Calculated properties

1. clean TiN (100) facet, reaction MoO2Cl2 → MoO2Cl* + Cl* at a full inhibitor layer of methanesulfonic acid (bound by MeSO3H → CH3SO3* + ½ H2; 5.6 per nm²), 1.78 nm² cell, gas at 10 Pa: transition-state theory on optB88-vdW//r²SCAN+rVV10 (remark: not checked against measurements; from a constrained structure, not a true saddle; its electronic state is in doubt; the final products' energy is unknown; with estimated vibrations) log10(net TOF / s⁻¹) at 250 °C, without competing reactions -46.1, log10(net TOF / s⁻¹) at 400 °C, without competing reactions -36.3, log10(net TOF / s⁻¹) at 550 °C, without competing reactions -30.0
2. hydroxyl-covered (-111) face of monoclinic-phase HfO<sub>2</sub> with 2.3 singly coordinated and 2.3 bridging OH species per nm², reaction [C6H6N]* + HfCl4 → Cl* + [C6H6N]HfCl3 at a full inhibitor layer of aniline (bound by aniline + OH* → C6H6N* + H2O; 4.6 per nm²), less one molecule per cell,, 1.31 nm² cell, gas at 10 Pa: transition-state theory on r²SCAN+rVV10 (remark: not checked against measurements; from a constrained structure, not a true saddle; the top may be a constrained point on the way into the layer; with estimated vibrations) log10(net TOF / s⁻¹) at 150 °C, without competing reactions 0.1, log10(net TOF / s⁻¹) at 250 °C, without competing reactions -0.1, log10(net TOF / s⁻¹) at 350 °C, without competing reactions -0.3